the reaction SiH2Cl* → SiHCl* + H* on Si-terminated Mo3Si(110) by r²SCAN+rVV10//rev-vdW-DF2 (remark: the same calculation in rev-vdW-DF2 missed its lab check) -> activation barrier from the adsorbed reactant 0.02 eV
fragmentation of surface-bound RuH2(PF3)2 into surface-bound RuH2(PF3) and PF3 on aluminum-terminated RuAl(100) with 7.4 predeposited aluminum atoms per square nanometer, 1.07 nm² cell by rev-vdW-DF2 (remark: this method missed its lab check on clean surfaces' barriers) -> activation barrier from the adsorbed reactant 1.07 eV, reverse activation barrier from the separately adsorbed products 0.86 eV, energy of the transition state less that on the clean surface, both relative to the gas -0.20 eV
Cl–H bond scission in adsorbed HCl on Mo(110) with a Cl precoverage of 8.9 × 10^14 cm⁻², 1.12 nm² cell by r²SCAN+rVV10//rev-vdW-DF2 (remark: the same calculation in rev-vdW-DF2 missed its lab check on clean surfaces' barriers; the barrier may be too high, as the path starts above the reactants' lowest state; the layer rearranges into a higher form than its reference, and a lower one may exist) -> activation barrier from the adsorbed reactant 0.67 eV, energy of the transition state relative to the gas-phase reactant 0.45 eV
the reaction CH3C(CH2)(O)C(CH2)CH2* → CH3C(CH2)(O)C(CH)CH2* + H* on Ru(10-11) by RPBE//rev-vdW-DF2 -> activation barrier from the adsorbed reactant 0.54 eV
transfer of one H atom from adsorbed cyclo[C(CCH3)CCHCHCH] to the surface, giving cyclo[C(CCH2)CCHCHCH]*, on the silicon-terminated (111) facet of NiSi2 by r²SCAN+rVV10//rev-vdW-DF2 (remark: the same calculation in rev-vdW-DF2 missed its lab check) -> activation barrier from the adsorbed reactant 1.22 eV
SiH3OC(CF3)(CHC(CF3)(O))* → SiH2OC(CF3)(CHC(CF3)(O))* + H* on Cu(111) by rev-vdW-DF2 (remark: this method missed its lab check; it probably has a faster way to split) -> activation barrier from the adsorbed reactant 0.14 eV, energy of the transition state relative to the gas-phase reactant -0.64 eV
decomposition of surface-bound SiF(CH3)3 to surface-bound Si(CH3)3 and fluorine adatom on W(110) by RPBE//rev-vdW-DF2 (remark: the reactant is unbound in this method, so this means little) -> activation barrier from the adsorbed reactant 1.08 eV
dissociation of adsorbed AlHI2 into adsorbed AlI2 and H on the Al/Sc-terminated Al3Sc(111) surface by r²SCAN+rVV10//rev-vdW-DF2 (remark: the same calculation in rev-vdW-DF2 missed its lab check) -> activation barrier from the adsorbed reactant 0.26 eV, energy of the transition state relative to the gas-phase reactant -2.03 eV
SiHI(ads) → SiI(ads) + H(ads) on Si-terminated tetragonal MoSi2(112) by r²SCAN+rVV10//rev-vdW-DF2 (remark: the same calculation in rev-vdW-DF2 missed its lab check; the surface itself rearranges) -> activation barrier from the adsorbed reactant 0.64 eV
the reaction Mo(NH)F5* → MoF5* + NH* on Mo/N-terminated β-Mo2N(001) by r²SCAN+rVV10//rev-vdW-DF2 (remark: the same calculation in rev-vdW-DF2 missed its lab check; may include the slab's own magnetism) -> activation barrier from the adsorbed reactant 0.29 eV
breakdown of CCCCC already adsorbed on rhodium (111) into CCCC* and adsorbed C by optB88-vdW//rev-vdW-DF2 (remark: the same calculation in rev-vdW-DF2 missed its lab check) -> activation barrier from the adsorbed reactant 1.17 eV
the reaction cyclo[CH(SiI)CHCHCHCH]* → cyclo[CH(Si)CHCHCHCH]* + I* on Co/Si-terminated CoSi(100) by r²SCAN+rVV10//rev-vdW-DF2 (remark: the same calculation in rev-vdW-DF2 missed its lab check; the slab's lower magnetic state isn't used) -> activation barrier from the adsorbed reactant 0.86 eV
surface reaction Al(CH3)ClF_ads → AlClF_ads + CH3_ads on Al3Ta(110), Al termination by optB88-vdW//rev-vdW-DF2 (remark: the same calculation in rev-vdW-DF2 missed its lab check) -> activation barrier from the adsorbed reactant 0.91 eV, energy of the transition state relative to the gas-phase reactant -1.15 eV
reaction Ti(N(CH3)2)3(Cp)* → Ti(cyclo[CCHCHCHCH])(N(CH3)2)3* + H* on N/Ti-terminated TiN(100) by RPBE//rev-vdW-DF2 (remark: the reactant is unbound in this method, so this means little) -> activation barrier from the adsorbed reactant 2.01 eV
reaction W((CH3)3CN)2* → W((CH3)3CN)* + (CH3)3CN* on Si-terminated tetragonal WSi2(112) by r²SCAN+rVV10//rev-vdW-DF2 (remark: the same calculation in rev-vdW-DF2 missed its lab check; a much lower path may exist) -> activation barrier from the adsorbed reactant 1.89 eV
the reaction Ru(acac)2* → Ru(acac)* + acac* on Ru/Si-terminated CsCl-type RuSi(110), acac: acetylacetonate by optB88-vdW//rev-vdW-DF2 (remark: the same calculation in rev-vdW-DF2 missed its lab check; the surface itself rearranges; DFT didn't follow the whole path) -> activation barrier from the adsorbed reactant 0.90 eV